Formula; System; Functional; Remark; Result
H-terminated Si(110) (one H per surface Si) after addition of 2.4 HF per nm²; recoil ejection of SiF3 from the surface, recoil group: whole SiF3, direction: outward normal, surface attachment: 1 Si-Si bond, depth of group's Si below highest atom: 0.95 Å, cell: 1.25 nm², temperature: 0 K; RPBE on r2SCAN geometries; the same calculation in r2SCAN missed its lab check on differences between elements' cohesive energies; E_removal (neutral SiF3 to infinite separation, unrelaxed) 2.68 eV
initially bare monoclinic ZrO2(-111), then modified (O replaced by 2 F: 0.8 per nm²); recoil ejection of ZrF from the surface, kick along the outward normal to the group ZrF as a whole with ligands that it shared with its neighbours, which has 5 Zr-O, 1 Zr-F and 1 F-Zr bonds to the surface and whose Zr lies 1.15 Å below the highest atom, 1.33 nm² cell at 0 K; DFT-r2SCAN; not checked against measurements; E_removal (neutral ZrF to infinite separation, unrelaxed) 20.87 eV
clean (111) surface of rhodium; recoil ejection of Rh from the surface, surface-normal outward recoil of the topmost Rh (9 Rh-Rh bonds to the surface), lateral cell 0.75 nm², 0 K; RPBE on r2SCAN geometries; the same calculation in r2SCAN missed its lab check on differences between elements' cohesive energies; ΔE for removal of neutral Rh to infinity (all atoms frozen) 6.13 eV
single layer of MoS2, modified by S→Cl substitution at 8.6 per nm²; recoil ejection of MoCl from the surface, collective outward-normal kick to MoCl including bridging ligands, 3 Mo-S, 2 Mo-Cl and 2 Cl-Mo surface bonds, Mo 1.97 Å below the highest atom, 1.40 nm² cell, 0 K; r2SCAN+rVV10 on r2SCAN geometries; not checked against measurements; E_removal (neutral MoCl to infinite separation, unrelaxed) 9.47 eV
2×1 reconstructed Si0.5Ge0.5(100) surface, each dimer atom bearing one H, with O added at a density of 3.3 per square nanometre; recoil ejection of SiO2 from the surface, collective outward-normal kick to SiO2 including bridging ligands, 1 Si-Ge, 1 Si-O and 2 O-Si surface bonds, Si 2.69 Å below the highest atom, 1.22 nm² cell, 0 K; HSE06 on r2SCAN geometries; not checked against measurements; E_removal (neutral SiO2 to infinite separation, unrelaxed) 13.66 eV
hydroxylated α-Al2O3(1-102), with 4.1 terminal OH and 4.1 bridging OH per nm²; recoil ejection of Al(OH) from the surface, COM kick to Al(OH) along the outward normal, 5 Al-O bonds to slab, group's Al at depth 2.26 Å from topmost atom, A_cell = 1.22 nm², T = 0 K; RPBE on r2SCAN geometries; not checked against measurements; E_removal (neutral Al(OH) to infinite separation, unrelaxed) 10.49 eV
rearranged form of fluorinated β-Ga2O3(010), with terminal F and bridging F; recoil ejection of O from the surface, outward normal impulse on the oxygen atom, bound to the surface via 3 gallium neighbors and recessed 1.75 Å from the highest atom, 1.37 nm² simulation cell at 0 K; PBEsol on r2SCAN geometries; not checked against measurements; ΔE for removal of neutral O to infinity (all atoms frozen) 8.09 eV
fluorinated bixbyite Y2O3(111) with 3.1 bridging F per nm²; recoil ejection of O from the surface, outward normal impulse on the oxygen atom, bound to the surface via 3 yttrium neighbors and recessed 0.55 Å from the highest atom, 1.94 nm² simulation cell at 0 K; DFT-r2SCAN; not checked against measurements; ΔE for removal of neutral O to infinity (all atoms frozen) 9.63 eV
single-layer WS2 nanosheet; recoil ejection of S from the surface, PKA: outermost S, 3 S-W bonds to the surface, polar angle 50° from the outward normal, random unblocked azimuth, 1.39 nm² cell, 0 K; r2SCAN+rVV10 on r2SCAN geometries; not checked against measurements; ΔE for removal of neutral S to infinity (all atoms frozen) 6.49 eV
rearranged form of amorphous HfO2 with F, then modified (O replaced by 2 F: 1.7 per nm²); recoil ejection of HfF from the surface, kick along the outward normal to the group HfF as a whole, which has 1 Hf-O and 6 Hf-F bonds to the surface and whose Hf lies 1.76 Å below the highest atom, 1.19 nm² cell at 0 K; PBEsol on r2SCAN geometries; "not checked against measurements; a learned potential made the glass"; E_removal (neutral HfF to infinite separation, unrelaxed) 20.97 eV
(111)-oriented aluminum with 4.8 × 10¹⁴ chlorine atoms/cm² added to its bare surface; recoil ejection of AlCl from the surface, kick along the outward normal to the group fragment of 1 Al and 1 Cl as a whole, which has 3 Al-Cl bonds to the surface and whose Al lies 2.08 Å below the highest atom, 0.83 nm² cell at 0 K; DFT-r2SCAN; this method missed its lab check on differences between elements' cohesive energies; frozen-atom removal energy (to take neutral fragment of 1 Al and 1 Cl far away with every atom frozen) 5.77 eV
clean (100) surface of gold; recoil ejection of Au from the surface, surface-normal outward recoil of the topmost Au (8 Au-Au bonds to the surface), lateral cell 1.35 nm², 0 K; RPBE on r2SCAN geometries; the same calculation in r2SCAN missed its lab check on differences between elements' cohesive energies; ΔE for removal of neutral Au to infinity (all atoms frozen) 2.74 eV
rearranged form of amorphous SiO2 with free OH, then modified (added HCl: 2.8 per nm²); recoil ejection of H from the surface, kick along the outward normal to the H atom and not to its ligands, which has 1 H-Cl bond to the surface or its ligands and lies 0.90 Å below the highest atom, 1.45 nm² cell at 0 K; DFT-r2SCAN; "not checked against measurements; a learned potential made the glass"; ΔE for removal of neutral H to infinity (all atoms frozen) 4.66 eV
(100)-oriented molybdenum with 1.3 × 10¹⁴ fluorine atoms/cm² added to its bare surface; recoil ejection of MoF from the surface, kick along the outward normal to the group MoF as a whole with ligands that it shared with its neighbours, which has 9 Mo-Mo and 1 F-Mo bonds to the surface and whose Mo lies 1.69 Å below the highest atom, 0.79 nm² cell at 0 K; DFT-r2SCAN; this method missed its lab check on differences between elements' cohesive energies; E_removal (neutral MoF to infinite separation, unrelaxed) 7.52 eV
rearranged form of fluorinated wurtzite ZnO(10-10), with F; recoil ejection of O from the surface, kick along the outward normal to the O atom, which has 3 O-Zn bonds to the surface and lies 1.73 Å below the highest atom, 1.34 nm² cell at 0 K; r2SCAN+rVV10 on r2SCAN geometries; not checked against measurements; ΔE for removal of neutral O to infinity (all atoms frozen) 6.77 eV
initially bare W(110), then modified (added Cl: 7.1 per nm²); recoil ejection of WCl2 from the surface, kick along the outward normal to the group WCl2 as a whole with ligands that it shared with its neighbours, which has 10 W-W and 4 Cl-W bonds to the surface and whose W lies 1.93 Å below the highest atom, 0.85 nm² cell at 0 K; DFT-r2SCAN; this method missed its lab check on differences between elements' cohesive energies; E_removal (neutral WCl2 to infinite separation, unrelaxed) 12.39 eV